Relaxed structures from a DFT study of an O vacancy near the interface of amorphous La2O3 on amorphous SiO2

They can include metastable forms and reference structures, such as a clean host or a free molecule. Learned potentials proposed many of the starting structures, and made any amorphous part.

A periodic cell (La36O123Si35, charge +2), relaxed in r2SCAN:
194
Lattice="11 0 0 0 11 0 0 0 26.0342" pbc="T T T"
O 4.539 5.811 0.043
Si 1.361 3.869 0.081
O 5.722 8.13 0.271
O 0.895 8.176 0.281
La 1.317 0.813 0.448
O 7.393 10.848 0.543
O 9.942 0.477 0.82
La 8.676 2.979 0.757
O 2.722 3.316 0.845
La 10.363 6.362 0.8
O 0.086 3.354 0.944
O 3.011 10.366 1.055
La 2.799 7.148 1.352
O 6.002 3.316 1.594
O 8.751 5.038 2.136
La 7.227 9.076 2.448
O 5.381 10.664 2.415
O 0.867 6.137 2.569
O 9.518 8.573 2.739
La 6.45 5.375 2.805
O 1.248 0.863 2.909
O 8.547 2.077 2.873
O 4.114 5.888 2.938
La 10.006 0.075 3.295
La 2.795 3.972 3.252
O 2.605 8.35 3.391
La 3.168 10.636 3.413
La 6.301 1.624 3.47
O 6.399 7.574 4.042
La 9.763 3.986 4.087
O 3.846 2.22 4.226
La 0.221 7.663 4.199
O 7.834 10.406 4.403
O 6.821 4 4.551
O 1.07 3.77 4.764
La 4.004 7.299 4.973
O 10.163 1.795 5.055
O 0.264 9.964 5.093
La 1.366 1.613 5.554
O 3.639 5.079 5.633
O 10.011 5.817 5.585
O 6.121 1.365 5.877
O 3.148 10.485 5.893
La 7.463 8.57 6.031
O 1.778 7.482 6.154
La 5.278 3.544 6.256
La 8.408 1.083 6.391
La 1.5 5.168 6.757
O 5.306 8.225 6.899
La 1.353 9.593 7.051
La 4.955 10.706 7.492
O 1.544 2.744 7.582
O 7.408 10.353 7.614
O 8.57 3.109 7.653
La 8.854 5.641 7.715
O 8.868 7.955 7.824
O 10.444 0.367 7.906
O 6.299 5.065 8.045
O 5.061 2.098 8.423
O 10.943 5.104 8.555
O 2.788 10.802 8.686
O 2.858 5.654 8.8
La 4.863 6.782 8.926
La 10.492 2.658 9.017
La 9.225 9.871 9.16
La 2.969 2.156 9.372
La 6.943 3.179 9.385
O 4.967 9.078 9.932
O 8.641 4.736 10.116
O 8.665 1.519 10.19
La 1.219 5.798 10.402
O 0.267 8.804 10.435
O 1.157 3.4 10.657
La 2.551 9.656 10.734
O 6.109 6.479 11.195
O 2.634 0.921 11.35
O 3.156 7.167 11.298
O 8.406 9.822 11.448
O 4.112 3.407 11.48
La 6.301 8.785 11.674
O 6.671 3.193 11.986
La 8.203 5.334 12.118
O 5.515 0.865 12.226
La 8.43 1.164 12.323
Si 5.225 2.576 12.263
O 10.636 6.229 12.639
La 10.284 8.756 12.625
La 1.825 2.528 12.654
La 4.239 5.985 12.697
O 10.852 1.273 12.839
O 1.602 9.493 13.012
O 1.927 5.016 13.073
O 9.017 3.386 13.25
O 8.168 7.628 13.296
Si 4.985 0.747 13.819
O 4.629 2.362 13.837
Si 0.609 5.63 13.798
O 5.675 7.662 13.854
O 3.725 10.806 14.046
O 9.714 10.483 14.221
Si 2.249 10.11 14.327
Si 10.729 0.702 14.372
O 6.323 0.328 14.618
Si 7.14 7.704 14.556
Si 9.597 3.464 14.741
O 10.877 4.49 14.716
O 1.035 6.856 14.819
O 1.266 0.31 14.889
O 10.139 1.996 15.227
O 3.571 6.297 15.33
O 2.596 8.901 15.356
O 7.342 9.06 15.435
O 7.501 6.477 15.563
O 8.372 4.008 15.685
Si 2.308 7.348 15.689
O 5.709 4.714 16.033
Si 6.813 10.477 15.954
Si 7.309 5.068 16.319
Si 4.294 5.357 16.515
O 7.934 0.32 16.744
O 3.189 4.235 16.891
O 5.492 10.338 16.869
O 2.167 7.269 17.297
O 1.002 2.89 17.715
O 4.563 6.356 17.758
O 7.609 5.128 17.914
Si 8.349 1.13 18.085
Si 2.427 3.522 18.141
O 9.952 1.33 18.155
O 7.61 2.57 18.163
Si 3.426 7.382 18.339
O 3.986 8.874 18.404
Si 5.219 9.894 18.404
O 3.429 2.36 18.636
Si 10.801 2.572 18.767
O 9.785 3.839 18.899
Si 8.162 3.93 18.871
O 6.58 9.189 18.976
O 4.826 0.199 19.269
O 2.02 4.58 19.304
O 7.886 0.373 19.423
Si 3.76 1.284 19.798
O 2.995 6.93 19.8
Si 7.621 9.903 20.006
O 0.423 2.222 20.229
O 9.063 9.199 20.231
O 2.417 0.515 20.268
O 7.619 4.07 20.386
Si 2.558 5.537 20.488
O 4.393 2.128 21.032
Si 1.104 1.017 21.091
O 3.851 4.782 21.08
O 0.388 8.261 21.161
O 0.004 10.849 21.178
Si 10.273 9.42 21.313
O 6.793 10.036 21.379
O 1.51 5.957 21.658
Si 4.392 3.503 21.879
Si 7.448 3.847 21.975
Si 1.371 7.497 22.201
O 2.904 8.087 22.228
O 5.875 3.841 22.38
O 1.646 1.531 22.53
O 8.045 2.419 22.491
O 8.104 5.072 22.787
O 9.569 9.354 22.758
Si 6.32 10.067 22.89
O 3.496 3.322 23.224
O 4.767 9.688 23.159
O 6.416 0.551 23.523
Si 3.886 8.349 23.465
O 0.832 7.751 23.704
Si 2.455 2.165 23.784
O 4.927 7.177 23.839
O 7.19 9.024 23.763
Si 7.57 1.667 23.858
Si 8.771 8.697 23.971
O 9.002 7.12 24.131
Si 8.293 5.659 24.28
O 8.818 0.881 24.553
O 1.345 2.93 24.718
O 0.961 10.329 24.711
O 3.373 1.299 24.8
O 3.027 8.634 24.827
O 6.96 2.682 24.933
Si 1.321 8.806 24.9
O 6.862 5.92 25.047
O 9.213 4.815 25.257
Si 5.536 6.84 25.334
O 9.206 9.339 25.388
La 4.86 3.541 25.686
O 1.407 5.447 25.91
Si 8.837 10.861 25.863
La 4.897 10.488 26.027

A periodic cell (La36O123Si35, charge +2), relaxed in r2SCAN:
194
Lattice="11 0 0 0 11 0 0 0 26.0342" pbc="T T T"
Si 1.386 3.807 0.053
O 4.636 5.716 0.073
La 1.228 0.766 0.341
O 0.922 8.06 0.315
O 5.758 8.065 0.253
O 7.333 10.81 0.502
La 8.637 2.9 0.73
O 9.879 0.416 0.815
O 2.72 3.254 0.847
La 10.391 6.199 0.751
O 0.073 3.353 0.887
O 2.966 10.408 1.026
La 2.82 6.912 1.356
O 6.087 3.205 1.545
O 8.748 4.982 2.107
La 7.197 8.996 2.4
O 5.345 10.515 2.385
O 0.852 6.01 2.574
O 1.163 0.83 2.72
O 8.589 2.029 2.83
La 6.454 5.245 2.766
O 9.503 8.65 2.87
O 4.087 5.638 2.954
La 9.993 0.075 3.333
La 2.716 3.646 3.324
O 2.687 8.237 3.337
La 3.013 10.627 3.291
La 6.283 1.467 3.487
O 3.911 1.854 3.917
O 6.407 7.485 4.01
La 9.758 3.883 4.078
La 0.282 7.65 4.113
O 7.705 10.436 4.375
O 6.941 3.903 4.543
O 1.029 3.488 4.872
La 4.035 7.138 4.889
O 9.963 1.686 5.142
O 0.618 9.991 5.114
O 10.122 5.736 5.572
O 3.643 4.886 5.653
O 5.948 1.355 5.939
O 1.832 7.303 5.97
La 7.399 8.744 5.972
La 1.003 1.283 6.13
La 5.459 3.679 6.33
La 8.231 1.325 6.552
La 1.437 5.034 6.637
O 5.178 8.494 6.755
La 1.039 8.981 7.331
O 9.284 8.273 7.529
La 8.93 5.897 7.642
O 8.427 3.392 7.682
O 7.348 10.419 7.671
O 2.564 10.819 7.673
La 4.968 10.822 7.73
O 1.314 2.88 7.777
O 10.282 0.691 7.894
O 6.296 5.388 7.955
O 5.172 2.311 8.487
O 10.987 5.416 8.504
La 4.582 7.027 8.871
O 2.32 7.924 8.929
O 3.121 5.17 9.069
La 10.353 2.966 9.199
La 9.169 10.127 9.189
La 3.019 2.757 9.338
La 6.844 3.632 9.488
O 4.901 9.39 9.848
O 8.752 4.928 10.113
O 8.519 1.728 10.215
La 1.341 6.09 10.3
O 0.064 9.138 10.412
La 2.47 9.725 10.581
O 1.081 3.642 10.696
O 2.555 1.104 10.976
O 6.189 6.591 11.127
O 3.342 7.397 11.448
O 8.277 9.966 11.451
O 4.109 3.523 11.602
La 6.213 8.826 11.657
O 6.658 3.436 12.129
O 5.551 1.043 12.248
La 8.315 5.498 12.155
La 8.345 1.283 12.329
Si 5.251 2.732 12.377
La 1.793 2.576 12.527
O 10.714 6.396 12.588
La 10.242 8.933 12.599
La 4.284 6.01 12.718
O 10.836 1.272 12.751
O 1.624 9.581 12.899
O 1.965 5.086 13.089
O 9.12 3.484 13.171
O 8.193 7.733 13.28
Si 5.007 0.833 13.827
Si 0.652 5.753 13.76
O 4.668 2.443 13.94
O 5.71 7.69 13.858
O 3.726 10.899 13.917
Si 2.27 10.171 14.228
O 9.686 10.589 14.248
Si 10.743 0.778 14.315
Si 7.173 7.749 14.549
O 6.325 0.328 14.605
Si 9.645 3.566 14.684
O 10.845 4.673 14.698
O 1.281 0.358 14.807
O 1.077 6.968 14.792
O 10.237 2.114 15.152
O 3.605 6.362 15.323
O 2.66 8.982 15.264
O 7.566 6.488 15.504
O 7.367 9.076 15.463
O 8.367 4.012 15.614
Si 2.357 7.441 15.649
O 5.728 4.774 16.016
Si 6.813 10.491 15.95
Si 7.338 5.091 16.276
Si 4.309 5.404 16.501
O 7.924 0.336 16.745
O 5.478 10.34 16.846
O 3.208 4.272 16.861
O 2.201 7.386 17.257
O 1.034 2.885 17.674
O 4.562 6.387 17.762
O 7.656 5.135 17.87
Si 8.371 1.136 18.077
O 9.976 1.334 18.101
O 7.632 2.574 18.142
Si 2.458 3.523 18.096
Si 3.429 7.421 18.334
Si 5.253 9.913 18.395
O 4.023 8.895 18.464
O 3.467 2.357 18.571
Si 10.831 2.567 18.723
Si 8.197 3.935 18.834
O 9.82 3.838 18.86
O 6.635 9.217 18.924
O 4.884 0.229 19.253
O 2.047 4.55 19.283
O 7.946 0.383 19.433
Si 3.79 1.299 19.752
O 2.943 6.934 19.767
Si 7.655 9.905 19.991
O 2.451 0.517 20.213
O 0.438 2.196 20.187
O 9.087 9.188 20.242
O 7.652 4.06 20.349
Si 2.561 5.528 20.458
Si 1.134 0.998 21.044
O 4.393 2.158 20.988
O 3.874 4.815 21.06
O 0.397 8.222 21.192
O 0.05 10.816 21.156
Si 10.3 9.4 21.322
O 6.787 10.001 21.345
O 1.501 5.902 21.632
Si 4.41 3.525 21.846
Si 7.47 3.813 21.933
Si 1.372 7.428 22.213
O 2.908 8.01 22.243
O 5.899 3.844 22.335
O 8.033 2.365 22.443
O 1.675 1.512 22.486
O 8.152 5.025 22.741
O 9.601 9.348 22.772
Si 6.326 9.995 22.861
O 3.518 3.321 23.193
O 4.78 9.601 23.156
O 6.421 0.477 23.498
Si 3.895 8.267 23.475
Si 2.49 2.145 23.734
O 0.854 7.629 23.731
O 7.207 8.932 23.701
Si 7.561 1.611 23.812
O 4.922 7.085 23.849
Si 8.788 8.643 23.951
O 9.057 7.069 24.093
Si 8.336 5.609 24.233
O 8.804 0.83 24.531
O 3.4 1.265 24.741
O 1.372 2.887 24.682
O 0.938 10.193 24.697
O 3.045 8.559 24.846
O 6.945 2.635 24.874
Si 1.335 8.686 24.927
O 6.919 5.888 25.006
O 9.238 4.737 25.202
Si 5.583 6.769 25.325
O 9.156 9.28 25.391
La 4.864 3.432 25.693
Si 8.786 10.809 25.844
O 1.464 5.382 25.863
La 4.872 10.416 26.01

A periodic cell (La36O123Si35, charge +2), relaxed in HSE06:
194
Lattice="11 0 0 0 11 0 0 0 26.0342" pbc="T T T"
O 4.628 5.702 0.049
Si 1.398 3.782 0.067
La 1.243 0.748 0.343
O 0.95 8.021 0.304
O 5.718 8.06 0.266
O 7.348 10.769 0.516
La 8.64 2.897 0.741
La 10.429 6.158 0.744
O 9.886 0.419 0.817
O 2.716 3.225 0.877
O 0.069 3.35 0.878
O 2.992 10.417 1.023
La 2.837 6.895 1.361
O 6.091 3.218 1.568
O 8.78 4.962 2.121
O 5.364 10.529 2.395
La 7.206 9.011 2.45
O 0.88 6.032 2.565
O 1.163 0.772 2.705
O 8.588 2.026 2.834
La 6.492 5.241 2.781
O 9.514 8.666 2.895
O 4.118 5.635 2.954
La 10.004 0.068 3.322
La 2.777 3.649 3.341
O 2.727 8.231 3.336
La 3.035 10.617 3.27
La 6.293 1.469 3.503
O 3.923 1.835 3.917
O 6.418 7.48 4.025
La 9.785 3.866 4.07
La 0.301 7.659 4.093
O 7.703 10.427 4.389
O 6.934 3.925 4.549
O 1.055 3.485 4.838
La 4.054 7.117 4.875
O 9.992 1.68 5.123
O 0.613 9.968 5.09
O 3.653 4.869 5.639
O 10.15 5.707 5.565
O 6.006 1.386 5.947
O 1.852 7.295 5.951
La 7.385 8.734 6.007
La 1.04 1.291 6.082
La 5.48 3.685 6.333
La 8.281 1.286 6.535
La 1.433 5.031 6.598
O 5.198 8.454 6.79
La 1.16 9.025 7.266
O 2.65 10.817 7.426
La 8.949 5.861 7.636
O 9.181 8.217 7.568
O 1.359 2.869 7.745
O 8.488 3.34 7.674
O 7.365 10.43 7.677
La 5 10.851 7.734
O 10.339 0.633 7.872
O 6.324 5.327 7.957
O 5.175 2.289 8.487
O 0.009 5.391 8.477
La 4.604 7.051 8.881
O 2.356 7.982 8.935
O 3.13 5.218 9.067
La 10.411 2.939 9.162
La 9.209 10.085 9.172
La 3.051 2.822 9.317
La 6.914 3.562 9.447
O 4.904 9.393 9.873
O 8.755 4.926 10.089
O 8.609 1.709 10.206
La 1.344 6.108 10.26
O 0.075 9.127 10.455
La 2.476 9.705 10.637
O 1.106 3.672 10.662
O 2.543 1.116 10.882
O 6.168 6.619 11.142
O 8.302 9.946 11.428
O 3.288 7.408 11.475
O 4.126 3.528 11.6
La 6.246 8.835 11.652
O 6.686 3.381 12.028
La 8.319 5.491 12.12
O 5.527 1.032 12.276
La 8.39 1.288 12.31
Si 5.274 2.727 12.353
La 1.83 2.594 12.468
O 10.723 6.394 12.575
La 10.239 8.925 12.606
La 4.269 6.044 12.72
O 10.869 1.401 12.792
O 1.61 9.655 12.922
O 1.968 5.077 13.097
O 9.041 3.507 13.209
O 8.204 7.701 13.295
Si 0.653 5.751 13.751
O 5.718 7.711 13.844
Si 4.993 0.881 13.864
O 4.723 2.504 13.934
O 3.669 0.01 13.985
O 9.657 10.67 14.147
Si 10.727 0.841 14.323
Si 2.24 10.22 14.269
Si 7.171 7.763 14.552
O 6.29 0.365 14.653
Si 9.613 3.595 14.703
O 10.83 4.68 14.679
O 1.082 6.969 14.782
O 1.22 0.361 14.87
O 10.182 2.14 15.184
O 3.601 6.38 15.332
O 2.648 8.998 15.256
O 7.375 9.119 15.42
O 8.364 4.077 15.647
O 7.527 6.545 15.569
Si 2.35 7.456 15.647
O 5.723 4.798 16.048
Si 6.806 10.506 15.965
Si 7.327 5.133 16.317
Si 4.298 5.421 16.515
O 7.917 0.344 16.764
O 3.202 4.287 16.872
O 5.487 10.312 16.869
O 2.192 7.415 17.253
O 1.032 2.889 17.69
O 4.542 6.406 17.77
O 7.65 5.149 17.909
Si 8.371 1.144 18.093
O 9.973 1.341 18.122
Si 2.46 3.52 18.099
O 7.64 2.583 18.166
Si 3.411 7.436 18.34
Si 5.253 9.907 18.419
O 3.468 2.344 18.547
O 4.015 8.902 18.493
Si 10.831 2.571 18.74
O 9.825 3.845 18.873
Si 8.204 3.944 18.856
O 6.631 9.209 18.949
O 4.885 0.231 19.261
O 2.064 4.53 19.302
O 7.944 0.378 19.438
Si 3.792 1.308 19.744
O 2.914 6.932 19.761
Si 7.665 9.902 19.997
O 2.455 0.533 20.217
O 0.436 2.197 20.202
O 9.103 9.194 20.233
O 7.676 4.063 20.373
Si 2.559 5.528 20.465
O 4.387 2.186 20.966
Si 1.141 1.002 21.055
O 3.873 4.837 21.083
O 0.411 8.227 21.186
O 0.065 10.815 21.162
Si 10.313 9.401 21.315
O 6.81 9.996 21.355
O 1.497 5.905 21.632
Si 4.41 3.536 21.846
Si 7.473 3.823 21.952
Si 1.383 7.432 22.206
O 2.921 8.006 22.236
O 5.9 3.846 22.327
O 1.686 1.504 22.498
O 8.033 2.384 22.48
O 8.139 5.04 22.762
O 9.609 9.341 22.759
Si 6.341 9.992 22.865
O 4.796 9.595 23.149
O 3.529 3.311 23.194
O 6.431 0.473 23.5
Si 3.907 8.266 23.466
Si 2.509 2.137 23.742
O 0.87 7.633 23.721
O 7.224 8.937 23.707
Si 7.552 1.615 23.834
O 4.932 7.087 23.845
Si 8.805 8.647 23.947
O 9.072 7.074 24.097
Si 8.334 5.628 24.248
O 8.795 0.845 24.557
O 1.392 2.869 24.697
O 0.953 10.177 24.726
O 3.419 1.268 24.751
O 3.059 8.559 24.833
O 6.923 2.618 24.905
Si 1.355 8.671 24.928
O 6.93 5.925 25.028
O 9.221 4.745 25.218
Si 5.573 6.771 25.327
O 9.184 9.292 25.375
La 4.858 3.419 25.731
O 1.489 5.353 25.88
Si 8.795 10.804 25.852
La 4.896 10.392 26.026

A periodic cell (La36O123Si35, charge +2), relaxed in HSE06:
194
Lattice="11 0 0 0 11 0 0 0 26.0342" pbc="T T T"
O 4.533 5.806 0.032
La 4.912 10.475 0.009
Si 1.382 3.838 0.081
O 0.911 8.123 0.261
O 5.67 8.138 0.272
La 1.323 0.786 0.443
O 7.401 10.812 0.556
O 9.941 0.482 0.835
La 8.676 2.979 0.78
La 10.429 6.277 0.779
O 2.72 3.276 0.869
O 0.077 3.378 0.921
O 3.019 10.346 1.052
La 2.826 7.173 1.357
O 6.007 3.351 1.613
O 8.788 5.023 2.161
O 5.384 10.713 2.423
La 7.241 9.123 2.512
O 0.923 6.167 2.555
La 6.478 5.397 2.813
O 9.519 8.643 2.802
O 1.248 0.831 2.882
O 8.529 2.084 2.891
O 4.144 5.902 2.937
La 10.022 0.085 3.307
La 2.807 4.022 3.253
O 2.651 8.362 3.392
La 3.171 10.638 3.388
La 6.285 1.671 3.476
La 9.755 3.986 4.123
O 6.41 7.585 4.051
O 3.809 2.254 4.229
La 0.23 7.678 4.18
O 7.83 10.41 4.444
O 6.793 4.035 4.551
O 1.068 3.806 4.741
La 4.014 7.291 4.965
O 10.184 1.802 5.058
O 0.289 9.958 5.069
La 1.408 1.659 5.506
O 3.63 5.092 5.629
O 10.015 5.821 5.595
O 6.136 1.41 5.864
O 3.147 10.562 5.867
O 1.77 7.498 6.124
La 7.441 8.569 6.064
La 5.278 3.579 6.26
La 8.417 1.073 6.375
La 1.498 5.197 6.747
O 5.287 8.245 6.894
La 1.382 9.618 7.005
La 4.96 10.752 7.429
O 1.569 2.734 7.554
O 8.596 3.101 7.639
O 7.401 10.369 7.599
La 8.868 5.636 7.729
O 10.446 0.341 7.902
O 8.81 7.937 7.851
O 6.296 5.055 8.033
O 5.065 2.097 8.404
O 10.952 5.088 8.544
O 2.829 10.764 8.662
O 2.845 5.746 8.767
La 4.868 6.792 8.936
La 10.519 2.633 8.966
La 9.227 9.864 9.153
La 2.978 2.102 9.345
La 6.969 3.163 9.353
O 4.951 9.014 9.993
O 8.609 4.754 10.098
O 8.709 1.524 10.169
La 1.238 5.758 10.391
O 0.239 8.842 10.439
O 1.19 3.38 10.608
La 2.541 9.635 10.72
O 6.089 6.455 11.23
O 2.614 0.886 11.3
O 3.109 7.136 11.328
O 4.115 3.354 11.449
O 8.403 9.81 11.424
La 6.32 8.762 11.688
O 6.676 3.132 11.914
La 8.187 5.322 12.1
O 5.498 0.831 12.247
Si 5.233 2.539 12.234
La 8.457 1.169 12.29
La 1.855 2.518 12.604
O 10.642 6.228 12.614
La 10.279 8.753 12.601
La 4.224 6.002 12.712
O 10.862 1.37 12.855
O 1.585 9.521 12.998
O 1.911 4.984 13.068
O 8.939 3.39 13.271
O 8.172 7.605 13.304
Si 4.966 0.757 13.839
O 4.647 2.378 13.817
Si 0.598 5.616 13.781
O 5.681 7.668 13.854
O 9.691 10.539 14.123
O 3.678 10.857 14.074
Si 2.217 10.123 14.326
Si 10.71 0.741 14.358
Si 7.143 7.706 14.562
O 6.281 0.335 14.658
Si 9.56 3.472 14.743
O 10.837 4.494 14.69
O 1.034 6.834 14.809
O 1.218 0.299 14.901
O 10.099 2.006 15.234
O 3.562 6.298 15.336
O 2.572 8.896 15.329
O 7.349 9.078 15.414
O 7.483 6.499 15.597
O 8.359 4.032 15.705
Si 2.294 7.346 15.681
Si 6.801 10.475 15.968
O 5.702 4.729 16.058
Si 7.301 5.086 16.344
Si 4.283 5.363 16.527
O 7.918 0.323 16.756
O 3.184 4.238 16.903
O 5.495 10.296 16.892
O 2.156 7.287 17.289
O 1 2.879 17.726
O 4.543 6.367 17.762
O 7.609 5.128 17.938
Si 8.344 1.127 18.096
Si 2.428 3.506 18.143
O 9.946 1.327 18.165
O 7.613 2.568 18.191
Si 3.404 7.386 18.341
O 3.974 8.87 18.436
Si 5.216 9.877 18.429
O 3.431 2.337 18.612
Si 10.799 2.563 18.777
O 9.792 3.834 18.906
Si 8.171 3.929 18.888
O 6.572 9.17 19.004
O 4.827 0.191 19.278
O 2.03 4.545 19.323
O 7.883 0.356 19.423
Si 3.762 1.28 19.79
O 2.963 6.913 19.789
Si 7.626 9.89 20.012
O 0.416 2.206 20.239
O 9.073 9.194 20.224
O 2.42 0.519 20.268
O 7.647 4.073 20.407
Si 2.551 5.524 20.492
O 4.386 2.143 21.011
Si 1.109 1.008 21.097
O 3.843 4.79 21.104
O 0.398 8.254 21.15
O 0.017 10.835 21.186
Si 10.281 9.409 21.306
O 6.814 10.028 21.391
O 1.503 5.95 21.656
Si 4.394 3.503 21.877
Si 7.452 3.859 21.991
Si 1.38 7.493 22.188
O 2.913 8.078 22.217
O 5.877 3.841 22.366
O 1.659 1.513 22.536
O 8.044 2.441 22.533
O 9.573 9.335 22.746
O 8.086 5.093 22.804
Si 6.335 10.059 22.896
O 3.515 3.295 23.229
O 4.782 9.678 23.154
O 6.431 0.541 23.53
Si 3.893 8.344 23.453
O 0.842 7.748 23.687
Si 2.476 2.14 23.787
O 4.927 7.173 23.833
O 7.205 9.018 23.768
Si 7.558 1.673 23.885
Si 8.785 8.698 23.973
O 9.016 7.124 24.153
Si 8.283 5.676 24.296
O 8.81 0.907 24.589
O 1.367 2.898 24.726
O 0.966 10.303 24.736
O 3.387 1.279 24.809
O 3.031 8.628 24.809
Si 1.331 8.782 24.894
O 6.928 2.664 24.969
O 6.864 5.955 25.067
O 9.184 4.811 25.269
Si 5.521 6.848 25.333
O 9.228 9.36 25.373
La 4.851 3.542 25.722
O 1.454 5.41 25.904
Si 8.84 10.862 25.876

A periodic cell (La36O123Si35, charge +1, net moment 1 μB), relaxed in HSE06:
194
Lattice="11 0 0 0 11 0 0 0 26.0342" pbc="T T T"
La 4.895 10.466 0.045
Si 1.342 3.877 0.072
O 5.676 8.136 0.261
O 0.948 8.18 0.288
La 1.316 0.858 0.47
O 7.4 10.803 0.569
O 9.959 0.411 0.848
La 8.697 3.006 0.763
O 0.094 3.236 0.877
O 2.708 3.352 0.852
La 10.305 6.477 0.887
O 3.018 10.471 1.093
La 2.777 7.045 1.38
O 6.052 3.319 1.567
O 8.779 4.971 2.188
O 5.385 10.619 2.438
La 7.224 9.026 2.487
O 0.875 6.166 2.576
O 9.479 8.289 2.573
La 6.465 5.355 2.797
O 8.571 2.05 2.857
O 4.098 5.759 2.936
O 1.265 0.87 2.974
La 10.025 0.051 3.3
La 2.759 3.87 3.304
La 6.311 1.599 3.413
O 2.712 8.307 3.395
La 3.164 10.596 3.441
O 6.35 7.52 4.034
O 3.987 2.2 4.127
La 9.631 3.9 4.176
La 0.143 7.574 4.222
O 7.9 10.253 4.395
O 6.911 4.094 4.562
O 0.998 3.697 4.801
La 3.966 7.143 4.962
O 0.231 9.818 4.957
O 10.115 1.675 5.073
La 1.302 1.538 5.621
O 3.561 4.93 5.622
O 6.311 1.459 5.737
O 9.979 5.736 5.655
O 2.984 10.682 5.978
O 1.744 7.351 6.111
La 7.341 8.5 6.072
La 5.33 3.491 6.206
La 8.415 0.941 6.441
La 1.403 5.101 6.737
O 5.198 8.145 6.895
La 1.289 9.467 7.045
O 1.501 2.705 7.647
O 7.322 10.262 7.626
O 8.59 3.007 7.679
La 4.82 10.536 7.69
La 8.774 5.537 7.775
O 8.723 7.825 7.813
O 10.479 0.103 7.871
O 6.225 4.904 8.096
O 5.027 1.987 8.345
O 10.865 5.094 8.587
O 2.782 9.933 8.68
O 2.888 5.348 8.861
La 4.813 6.763 9.034
La 10.55 2.647 9.087
La 9.214 9.685 9.157
La 3.121 2.889 9.332
La 6.981 2.954 9.336
O 5.154 9.153 9.865
O 8.785 1.439 10.15
O 8.432 4.548 10.205
La 1.132 5.997 10.405
O 10.977 8.361 10.462
O 1.111 3.562 10.67
O 2.681 1.18 10.919
La 2.917 9.803 10.879
O 6.102 6.573 11.137
O 3.182 7.227 11.105
O 8.489 9.801 11.445
O 4.24 3.661 11.51
La 6.381 8.817 11.706
O 6.203 1.769 12.21
La 8.085 5.373 12.185
La 8.669 1.069 12.313
La 1.942 2.544 12.53
Si 5.255 3.105 12.616
La 10.294 8.662 12.62
O 4.8 10.485 12.604
La 4.265 6.104 12.727
O 10.655 6.18 12.65
O 0.024 1.393 13.018
O 1.513 9.633 12.995
O 1.976 5.022 13.106
O 8.857 3.336 13.243
O 6.062 4.346 13.167
Si 5.329 0.771 13.333
O 8.198 7.604 13.364
O 4.38 2.097 13.662
Si 0.62 5.561 13.801
O 5.709 7.643 13.874
O 9.625 10.587 14.068
Si 2.115 10.146 14.396
O 6.399 0.465 14.517
Si 10.678 0.725 14.473
O 10.848 4.389 14.63
Si 7.145 7.739 14.601
Si 9.508 3.45 14.709
O 1.01 6.762 14.876
O 1.02 0.109 15.185
O 9.977 1.988 15.277
O 2.583 8.834 15.254
O 3.583 6.299 15.358
O 7.328 9.161 15.369
O 8.376 4.12 15.677
O 7.476 6.593 15.7
Si 2.293 7.312 15.69
Si 6.801 10.59 15.858
O 5.731 4.741 16.148
Si 7.319 5.139 16.366
Si 4.312 5.389 16.554
O 7.913 0.388 16.717
O 5.488 10.416 16.789
O 3.195 4.28 16.921
O 2.167 7.312 17.302
O 1.01 2.931 17.725
O 4.562 6.408 17.781
O 7.667 5.177 17.956
Si 8.355 1.175 18.058
O 9.96 1.358 18.15
O 7.639 2.622 18.163
Si 2.43 3.563 18.155
Si 3.43 7.441 18.333
Si 5.234 9.957 18.323
O 4.003 8.93 18.358
O 3.423 2.392 18.631
Si 10.817 2.586 18.772
O 9.819 3.857 18.931
Si 8.201 3.964 18.891
O 6.59 9.252 18.907
O 4.845 0.249 19.21
O 2.036 4.616 19.326
O 7.896 0.414 19.395
Si 3.787 1.317 19.774
O 3.003 6.984 19.797
Si 7.621 9.943 19.961
O 0.452 2.221 20.223
O 9.068 9.244 20.197
O 2.462 0.538 20.272
O 7.67 4.084 20.409
Si 2.585 5.588 20.491
O 4.429 2.172 20.993
Si 1.142 1.026 21.087
O 3.875 4.828 21.082
O 0.369 8.266 21.157
O 0.05 10.851 21.157
Si 10.276 9.447 21.284
O 6.79 10.052 21.334
O 1.544 6.005 21.667
Si 4.424 3.536 21.857
Si 7.484 3.858 21.991
Si 1.377 7.544 22.201
O 2.897 8.159 22.212
O 5.906 3.865 22.355
O 1.675 1.536 22.529
O 8.073 2.433 22.517
O 9.565 9.409 22.723
O 8.14 5.068 22.815
Si 6.336 10.087 22.852
O 4.783 9.726 23.12
O 3.535 3.326 23.197
Si 3.886 8.408 23.444
O 6.457 0.558 23.499
O 0.855 7.81 23.704
O 7.198 9.029 23.71
Si 2.486 2.189 23.775
O 4.9 7.216 23.816
Si 7.58 1.682 23.878
Si 8.778 8.722 23.926
O 9.025 7.15 24.059
Si 8.304 5.709 24.288
O 8.816 0.914 24.612
O 1.385 2.982 24.684
O 3.393 1.341 24.81
O 3.048 8.711 24.811
O 0.967 10.361 24.759
O 6.947 2.692 24.937
Si 1.346 8.843 24.92
O 6.865 6.004 25.011
O 9.184 4.904 25.325
Si 5.511 6.863 25.304
O 9.204 9.349 25.346
La 4.848 3.527 25.717
Si 8.837 10.847 25.885
O 1.334 5.454 25.958
O 4.533 5.804 26.025
